Simulation summary

[r²SCAN] Na2YBiTe4 [P2/m], ε_biax = +2% in the (100) plane, all other strains zero: static εr = 29